DFT results

| compound | space group | system | functional | valence band maximum below the vacuum level [eV] |
|---|---|---|---|---|
| GeC₆P₂H₁₈Cl₄ | P2₁/c | (100) slab | r2SCAN+rVV10 | 6.35 |
| Zn2Te3O8 | C2/c | (111) surface | DFT (r2SCAN) | 6.53 |
| cubic antiperovskite Ca₃SbN | - | (110) slab | DFT (r2SCAN) | 1.95 |
| Gd₂Ni₂O₅ | P4/mmm | (102) slab | r2SCAN+U | 5.31 |
| InGa2N3 | Cmc21 | (010) surface | DFT (r2SCAN) | 5.61 |
| ordered Ge₀.₅Si₀.₅O₂ | I4̄ | (100) slab | DFT (r2SCAN) | 8.60 |
| LiNiMnO4 | Imma | (110) surface | DFT (r2SCAN) | 5.43 |
| βII-dilithium manganese silicate | - | (010) slab | r2SCAN+U | 5.05 |
| monoclinic germanium monoarsenide | C2/m | (201̄) slab | r2SCAN+D4 | 5.15 |
| Pb2Sb2Te5 | P-3m1 | (0001) surface | r2SCAN+rVV10 | 5.35 |
| AlTi2O5 | Cmcm | (110) surface | DFT (r2SCAN) | 3.86 |
| Ba3FeN3 | P63/m | (0001) surface | DFT (r2SCAN) | 2.28 |